[GGA-PBEsol] ZnO in F-43m, -1.5% biaxial strain in the (110) plane: density = 5.790 g/cm³, mean nearest-neighbor separation = 1.965 Å, minimum first-shell distance around O = 1.965 Å, d_max from O to its first coordination shell = 1.965 Å, strain perpendicular to the (110) plane = 1.578 % [experiment: unstrained ZnO (P63mc): density = 5.61 g/cm³ (theoretical density)]
[MACE-MPA-0 (machine-learned potential)] TiHfSn2O6 in Fm-3m: formation enthalpy = -2.46 eV atom⁻¹
[SevenNet-0 (machine-learned potential)] VFeCoNi in Pmmm: frequency of the lowest Γ-point optical mode (negative values denote imaginary frequencies) = 34.02 cm^-1
[DFT-LDA] ScBAs2 in Cm: density of states within about 0.4 eV of the Fermi energy = 0.257 states/eV per atom